{"compound": "rhombohedral NiRhO3", "space_group": "R3c", "method": "DFT-r2SCAN", "volume [Å³/atom]": 9.8}
{"compound": "orthorhombic Ba15Ru3O19", "space_group": "Pmmm", "method": "DFT-r2SCAN", "volume [Å³/atom]": 19.1}
{"compound": "monoclinic BiIn7Ga16N24", "space_group": "Pm", "method": "DFT-HSE06", "volume [Å³/atom]": 12.7}
{"compound": "monoclinic K5AgPb3I12", "space_group": "P2/m", "method": "HSEsol", "volume [Å³/atom]": 44.8}